| Crystal | Case | Theory | Remark | Result |
|---|---|---|---|---|
| Ru(0001) with one hcp-bound O atom per four top-layer Ru atoms (2×2 periodicity) | Cl atom (in Cl2Ge; bonded to Ge, and to Ru of the surface) of reacted GeCl4 (split into Cl2Ge (on O and Ru) and 2 × Cl (on Ru)), adsorption density 0.99 nm⁻² | PBEsol ΔSCF on r²SCAN+rVV10 geometries | its lab check passed, but had no case like this; other products may be lower | chlorine 2p3/2 electron binding energy below the Fermi level after calibration against a single experimental peak 198.25 eV |
| Cl-terminated Si(100)-(2×1) (one Cl per dimer atom) | surface Cl atom (bonded to Si; 1.7 Å below the adsorbate-free surface's top heavy atom) beside intact adsorbed RuO4, adsorption density 0.85 nm⁻² | r²SCAN ΔSCF on r²SCAN+rVV10 geometries | its lab check passed, but had no case like this; at best metastable, as a reacted form is lower; a bond of the surface opens | Cl 2p3/2 binding energy (referenced to the vacuum level of the adsorbate-free surface, calibrated to one measured line) 204.71 eV |